DFT results

formula & symmetry & system & functional & remark & result \\
\hline
gaseous AlH3(NMe3)⁺ & - & doublet, cation of: trihydrido(trimethylamine)aluminium & ωB97X-D3(BJ) & - & largest hydrogen–aluminum–nitrogen bond angle 115 degrees \\
sapphire (alumina) & - & P-on-Al substitution, defect charge of +2 & DFT-PBEsol & - & shortest P–O distance around P (×3) 1.70 Å; longitudinal force constant Φ_L(P–O) for the 3 O atoms nearest to P 7.8 eV/Å²; interatomic distance r between P and its 4th–6th closest O atoms 1.81 Å; P–O stretching force constant for the 4th to 6th nearest O atoms 1.1 eV/Å² \\
a-SiOₓ (x = 1.5, Si44O66 model) & - & reaction Si-Si + H2O → Si-OH + H-Si of one molecule with one Si-Si bond, cleaving one typical 2.31 Å bond, attacked Si center with 1 O and 3 Si ligands, leaving Si with 3 O and 1 Si, angles to the bond at the leaving atom 105°, 111° and 116° & transition-state theory on r2SCAN+rVV10 & not checked against measurements; the glass is a bond-switching model; other bonds change too; no tunnelling or back reaction & pre-exponential factor including the ZPE term at 25 °C (log10 of the value in s⁻¹) 14.0; log10 of the reaction rate constant k in s⁻¹ at 400 °C, starting from the molecular precursor state beside the bond -5.8; log10 per-bond rate (s⁻¹, equilibrated with 1 bar of gas, 400 °C) -8.2; pre-exponential factor including the ZPE term at 400 °C (log10 of the value in s⁻¹) 12.7; log10 of the reaction rate constant k in s⁻¹ at 900 °C, starting from the molecular precursor state beside the bond 1.7; log10 per-bond rate (s⁻¹, equilibrated with 1 bar of gas, 900 °C) -2.4 \\
4H polytype of SiC (P6₃mc) with nitrogen substituted for 2.08% of its carbon atoms (1.0×10²¹ dopants per cm³) & - & neutral dopant in a periodic supercell, quasi-cubic site with 4 Si neighbors, undoped r2SCAN lattice parameters, 3m site symmetry, without SOC & TASK on r2SCAN geometries & the same calculation in HSE06 missed its lab check; another form is close in energy, and other methods may prefer it & calculated energy gap change due to doping, between the band edges of host character -0.053 eV \\
bare Co(0001) surface & - & reaction Ru(dmbd)(CO)3 → Ru(dmbd)(CO)2* + CO* (dissociative adsorption; dmbd = 2,3-dimethylbutadiene), A = 0.84 nm² per surface cell & r2SCAN+rVV10 & - & TS bond length of the Ru–C bond that is cleaved 2.57 Å; lower bound on the imaginary frequency of the transition state 81 cm-1 \\
reaction Ti(N(CH3)2)3(NH2)(Cp)* → Ti(N(CH3)2)3(Cp)* + NH2* on N/Ti-terminated TiN(100) & - & - & rev-vdW-DF2 & - & transition-state Ti–N bond length for the bond being broken 3.32 Å; ν_imag of the transition state (magnitude, slab frozen) 43 cm-1; Bader charge on the adsorbate in the transition state (net) -0.61 e; E_ZPE(TS) − E_ZPE(IS) -0.19 eV \\
amorphous multicomponent oxide with In, Ga and Zn cations in a mole ratio of 2:3:1 & - & O atom (bonded to 1 In and 2 Ga; 3.07 Å from the defect) at an O vacancy holding one H (charge -1; as H on metal; the missing O was bonded to 1 In, 2 Ga and 1 Zn; nearest metals Zn at 1.5 Å, Ga at 1.8 Å, Ga at 2.1 Å, Zn at 2.6 Å and In at 3.6 Å) & HSE06 on r2SCAN geometries & such values missed their lab check; a learned potential made the glass; metals trap two of the electrons, and in HSE06 such forms are almost never as stable as charge +1 & nuclear quadrupole coupling constant C_Q of ¹⁷O 5.55 MHz \\
gaseous Nb(SH)4 & - & name: tetrakis(sulfanyl)niobium & ωB97M-V//ωB97X-D3(BJ) & a ground state's spin is unsure; spin-contaminated & energy change of the anion on relaxation from the neutral geometry -0.32 eV \\
the aqueous cleavage of the Si-N bond of SiF-NH at a corner of the cage Si4(NH)6, whose other corners bear H (a cluster model of silicon nitride) by F⁻ & - & 3 further explicit waters, etchant at 1 mol/L, associative path & LC-ωPBE-D3(BJ)/SMD//B3LYP-D4 & this method missed its lab check; ωB97M-V's Si-N barriers are far below those from measured etch rates & ΔG‡(25 °C, largest rise from reactants or any earlier minimum) 61.1 kJ mol⁻¹; log10 of the pseudo-first-order Eyring rate constant per bond in s⁻¹ at 25 °C and 1 mol/L etchant 2.1 \\
AuCu3-type Pd3Y & - & r2SCAN lattice parameters and atomic positions & LAK + Boltzmann transport with a constant mean free path & the same calculation in r2SCAN missed its lab check & normal Hall coefficient at 295 K (low field, negative for n-type conduction) 1.33 ×10⁻¹⁰ m³/C \\
aluminum nitride (AlN) & P63mc, no. 186 & ordered alloy formed by replacing 1 out of every 8 Al atoms with In, wurtzite phase, neutral Al7InN8 cell with P3m1 symmetry, sheared on the (10-10) plane in the [-12-10] direction, all other stresses relaxed to zero & DFT-PBEsol & not checked against measurements; earlier instabilities weren't tested & ideal shear strength (first maximum of the true stress) 15.6 GPa; engineering shear strain γ at the ideal shear strength 21 %; Δτ_ideal/τ_ideal(pure host) -7.1 % \\
elementary step RuO2* + * → RuO* + O* on RuAl(100) with Al termination & - & - & rev-vdW-DF2 & this method puts whole depositions too far uphill & reaction energy for separately adsorbed reactants and products 0.04 eV \\